DFT results

Ba3SrPa2O9 in C2
functional: r2SCAN
average volume per atom: 17.6 Å^3/atom